| formula | system | functional | remark | result |
|---|---|---|---|---|
| Ruddlesden-Popper form of Sr5Ti4O13 | (001) film at +3% biaxial strain, space group Cmc21 | PBEsol | not checked against measurements | ΔE_strain relative to the unstrained structure 297.4 meV per formula unit; mean in-plane stress σ∥ (tension positive) 5.1 GPa |
| CaTiO3 perovskite | (001) film clamped to the lattice of SrVO3, space group P21/m | r2SCAN+rVV10 | not checked against measurements | ΔE_strain relative to the unstrained structure 1.3 meV per formula unit; mean in-plane stress σ∥ (tension positive) 1.1 GPa; biaxial strain (positive = tensile) 0.25 % |
| KTaO3 perovskite | (001) film at -3% biaxial strain, space group P4mm | r2SCAN+rVV10 | not checked against measurements; functionals give different space groups | ΔE_strain relative to the unstrained structure 179.8 meV per formula unit; mean in-plane stress σ∥ (tension positive) -14.4 GPa |
| perovskite CaHfO3 | (111) film at -2% biaxial strain, space group P21/c | r2SCAN+rVV10 | not checked against measurements | ΔE_strain relative to the unstrained structure 39.2 meV per formula unit; mean in-plane stress σ∥ (tension positive) -5.3 GPa |
| rutile TiO2 with 1 Hf for Ti in 8 formula units | (110) film clamped to the lattice of MoO2, space group Cm | LDA | not checked against measurements; for one orientation of the dopants | ΔE_strain relative to the unstrained structure 213.4 meV per formula unit; mean in-plane stress σ∥ (tension positive) -12.0 GPa; εin-plane imposed through the basal lattice constant (tensile strain positive) 4.96 %; strain applied to the film plane via the c lattice parameter (tension positive) -6.68 % |
| rutile cell of 8 TiO2 formula units in which silicon replaces 1 of the titanium atoms | (110) film at +2% biaxial strain, space group C2 | r2SCAN+rVV10 | not checked against measurements; for one orientation of the dopants | ΔE_strain relative to the unstrained structure 37.9 meV per formula unit; mean in-plane stress σ∥ (tension positive) 8.5 GPa |
| LaLuO3 perovskite | (001) film at +1% biaxial strain, space group P21/m | PBEsol | not checked against measurements | ΔE_strain relative to the unstrained structure 10.8 meV per formula unit; mean in-plane stress σ∥ (tension positive) 2.5 GPa |
| SrTiO3 perovskite | (001) film clamped to the lattice of SrVO3, space group I4cm | PBEsol | not checked against measurements | ΔE_strain relative to the unstrained structure 36.1 meV per formula unit; mean in-plane stress σ∥ (tension positive) -5.5 GPa; biaxial strain (positive = tensile) -2.11 % |
| SrTiO3 perovskite | (111) film at -1% biaxial strain, space group P-1 | LDA | not checked against measurements | ΔE_strain relative to the unstrained structure 12.9 meV per formula unit; mean in-plane stress σ∥ (tension positive) -3.7 GPa |
| perovskite SrTiO3 with 1 Ti replaced by Hf in a supercell of 4 formula units | (110) film at 0% biaxial strain, space group P1 | r2SCAN+rVV10 | not checked against measurements; for one orientation of the dopants | ΔE_strain relative to the unstrained structure 3.9 meV per formula unit; mean in-plane stress σ∥ (tension positive) -0.8 GPa |
| Ruddlesden-Popper Sr2TiO4 | (001) film at +3% biaxial strain, space group Aea2 | PBEsol | not checked against measurements; functionals give different space groups | ΔE_strain relative to the unstrained structure 118.4 meV per formula unit; mean in-plane stress σ∥ (tension positive) 5.3 GPa |
| rutile-structured TiO2 | (111) film at -1% biaxial strain, space group C2/m | LDA | not checked against measurements | ΔE_strain relative to the unstrained structure 8.3 meV per formula unit; mean in-plane stress σ∥ (tension positive) -4.6 GPa |
| perovskite SrTiO3 with 3 Sr replaced by Ba in a supercell of 4 formula units | lowest arrangement found, (110) film at -2% biaxial strain, space group Pmm2 | LDA | not checked against measurements; for one orientation of the dopants | ΔE_strain relative to the unstrained structure 54.6 meV per formula unit; mean in-plane stress σ∥ (tension positive) -8.0 GPa |
| perovskite SrTiO3 with 1 Sr replaced by La and 1 Ti by Al in a supercell of 4 formula units | lowest arrangement found, (001) film clamped to the lattice of SrMoO3, space group P1 | PBEsol | not checked against measurements; for one orientation of the dopants | ΔE_strain relative to the unstrained structure 66.5 meV per formula unit; mean in-plane stress σ∥ (tension positive) 6.5 GPa; biaxial strain (positive = tensile) 2.37 % |
| rutile-structured TiO2 | (111) film strained 25% of the way to the lattice of MoO2, space group C2/c | PBEsol | not checked against measurements | ΔE_strain relative to the unstrained structure 5.1 meV per formula unit; mean in-plane stress σ∥ (tension positive) 2.3 GPa; εin-plane imposed through the basal lattice constant (tensile strain positive) 1.37 %; strain applied to the film plane via the c lattice parameter (tension positive) -1.41 % |
| rutile-structured TiO2 | (101) film clamped to the lattice of RuO2, space group P21/c | LDA | not checked against measurements | ΔE_strain relative to the unstrained structure 15.2 meV per formula unit; mean in-plane stress σ∥ (tension positive) -5.3 GPa; εin-plane imposed through the basal lattice constant (tensile strain positive) -2.67 %; strain applied to the film plane via the c lattice parameter (tension positive) 5.42 % |
| rutile-structured TiO2 with 2 aluminum substituted for titanium and 1 missing oxygen atom per 8 formula units | lowest arrangement found, (100) film at 0% biaxial strain, space group Cm | r2SCAN+rVV10 | not checked against measurements | ΔE_strain relative to the unstrained structure 0.0 meV per formula unit; mean in-plane stress σ∥ (tension positive) 0.0 GPa |
| rutile cell of 8 TiO2 formula units in which tin replaces 1 of the titanium atoms | (101) film clamped to the lattice of SnO2, space group P1 | LDA | not checked against measurements; for one orientation of the dopants | ΔE_strain relative to the unstrained structure 98.0 meV per formula unit; mean in-plane stress σ∥ (tension positive) 10.8 GPa; εin-plane imposed through the basal lattice constant (tensile strain positive) 3.21 %; strain applied to the film plane via the c lattice parameter (tension positive) 8.10 % |
| rutile-structured TiO2 with 1 magnesium substituted for titanium and 1 missing oxygen atom per 8 formula units | lowest arrangement found, (101) film clamped to the lattice of IrO2, space group P1 | LDA | not checked against measurements; for one orientation of the dopants | ΔE_strain relative to the unstrained structure 11.5 meV per formula unit; mean in-plane stress σ∥ (tension positive) -3.8 GPa; εin-plane imposed through the basal lattice constant (tensile strain positive) -2.74 %; strain applied to the film plane via the c lattice parameter (tension positive) 6.35 % |
| NaCl-type MgO with 2 Be substituted for Mg per 16 formula units | one quasi-random cell, (001) film clamped to the lattice of VN, space group P1 | PBEsol | not checked against measurements | ΔE_strain relative to the unstrained structure 24.6 meV per formula unit; mean in-plane stress σ∥ (tension positive) -8.2 GPa; biaxial strain (positive = tensile) -2.75 % |
| BaSnO3 perovskite | (110) film at +2% biaxial strain, space group Cmmm | r2SCAN+rVV10 | not checked against measurements | ΔE_strain relative to the unstrained structure 55.6 meV per formula unit; mean in-plane stress σ∥ (tension positive) 6.2 GPa |
| rutile-structured TiO2 with 2 lanthanum substituted for titanium and 1 missing oxygen atom per 8 formula units | lowest arrangement found, (001) film at -2% biaxial strain, space group P1 | LDA | not checked against measurements; the rutile cell is partly reconstructed | ΔE_strain relative to the unstrained structure 15.1 meV per formula unit; mean in-plane stress σ∥ (tension positive) -3.4 GPa |
| CaZrO3 perovskite | (001) film at -1% biaxial strain, space group P21/m | PBEsol | not checked against measurements | ΔE_strain relative to the unstrained structure 12.3 meV per formula unit; mean in-plane stress σ∥ (tension positive) -3.2 GPa |
| perovskite SrSnO3 | (110) film at 0% biaxial strain, space group P-1 | LDA | not checked against measurements; functionals give different space groups | ΔE_strain relative to the unstrained structure 0.2 meV per formula unit; mean in-plane stress σ∥ (tension positive) -0.1 GPa |
| rutile TiO2 with 2 Al for Ti and 1 O vacancy in 8 formula units | lowest arrangement found, (110) film strained 50% of the way to the lattice of MoO2, space group Cm | r2SCAN+rVV10 | not checked against measurements | ΔE_strain relative to the unstrained structure 51.9 meV per formula unit; mean in-plane stress σ∥ (tension positive) 0.9 GPa; εin-plane imposed through the basal lattice constant (tensile strain positive) 3.47 %; strain applied to the film plane via the c lattice parameter (tension positive) -2.93 % |
| TiO2 (anatase, 8 f.u. cell, 1 Hf in place of Ti) | (101) film at 0% biaxial strain, space group P-42m | LDA | not checked against measurements | ΔE_strain relative to the unstrained structure 0.0 meV per formula unit; mean in-plane stress σ∥ (tension positive) 0.0 GPa |
| LaAlO3 perovskite | (111) film at 0% biaxial strain, space group Imma | LDA | not checked against measurements | ΔE_strain relative to the unstrained structure 0.1 meV per formula unit; mean in-plane stress σ∥ (tension positive) 0.3 GPa |
| rutile-structured TiO2 with 2 aluminum substituted for titanium and 1 missing oxygen atom per 8 formula units | lowest arrangement found, (110) film clamped to the lattice of SnO2, space group P1 | LDA | not checked against measurements | ΔE_strain relative to the unstrained structure 314.3 meV per formula unit; mean in-plane stress σ∥ (tension positive) 15.7 GPa; εin-plane imposed through the basal lattice constant (tensile strain positive) 4.90 %; strain applied to the film plane via the c lattice parameter (tension positive) 9.05 % |
| NaCl-type MgO with 4 Be substituted for Mg per 16 formula units | one quasi-random cell, (001) film clamped to the lattice of VN, space group P1 | LDA | not checked against measurements | ΔE_strain relative to the unstrained structure 11.4 meV per formula unit; mean in-plane stress σ∥ (tension positive) -5.7 GPa; biaxial strain (positive = tensile) -1.90 % |
| rutile TiO2 with 1 Al for Ti and 1 interstitial H in 8 formula units | lowest arrangement found, (110) film clamped to the lattice of RuO2, space group P1 | LDA | not checked against measurements | ΔE_strain relative to the unstrained structure 95.6 meV per formula unit; mean in-plane stress σ∥ (tension positive) 5.8 GPa; εin-plane imposed through the basal lattice constant (tensile strain positive) -2.40 %; strain applied to the film plane via the c lattice parameter (tension positive) 5.62 % |
| rutile-structured TiO2 with 2 gallium substituted for titanium and 1 missing oxygen atom per 8 formula units | lowest arrangement found, (001) film at +2% biaxial strain, space group P1 | PBEsol | not checked against measurements | ΔE_strain relative to the unstrained structure 20.8 meV per formula unit; mean in-plane stress σ∥ (tension positive) 5.0 GPa |
| BaZrO3 perovskite | (001) film at -2% biaxial strain, space group I4/mcm | LDA | not checked against measurements | ΔE_strain relative to the unstrained structure 46.8 meV per formula unit; mean in-plane stress σ∥ (tension positive) -6.0 GPa |